Simulation summary

Pd2Sn [Pnma], (001) surface, ending in Pd over Sn by r²SCAN → azimuthally averaged tensile surface stress 1.9 N/m
CaCuRhO₄ [No. 74], (110) slab, terminated by half a layer of Ca over 2 O by r²SCAN → azimuthally averaged tensile surface stress 0.7 N/m
AgAsS [Pnma], (010) surface, ending in AgAsS over AgAsS by r²SCAN → azimuthally averaged tensile surface stress 0.6 N/m
ZrIr [Cmcm], (001) surface, ending in ZrIr over ZrIr by r²SCAN → azimuthally averaged tensile surface stress 3.7 N/m